Calculated properties

[PBEsol] triclinic CsSnTeS₂ (space group P1): calculated band gap E_g = 1.14 eV